DFT results

α-cristobalite SiO2(101) with 4.9 single silanols per nm², band of the Hf-Cl stretch of Cl bonded to Hf (2 modes per cell) at the reacting site after the step O-HfCl3* + tBuOH → O-HfCl2(OtBu)* + HCl (earlier: HfCl4 binds at O-H and loses Cl as HCl), 1.6 nm² cell
functional: PBEsol
remark: such values missed their lab check in r2SCAN+rVV10; the product may have lower forms; less sure, as it couples to atoms that were held
harmonic vibrational frequency (intensity-weighted average): 349 cm^-1